rev-vdW-DF2 gives substitutional Ag at the Si site 5.1 Å below the Si/Ti-terminated Ti5Si3(0001) surface a vertical position of Ag above the clean surface's outermost atoms of -5.08 Å, an off-site relaxation distance of silver of 0.06 Å, a distance from the silver atom to its nearest titanium neighbor of 2.64 Å, a distance from the silver atom to its nearest silicon neighbor of 2.91 Å, a Bader charge on Ag of -1.47 e and a maximum atomic displacement d_max in the host of 0.13 Å.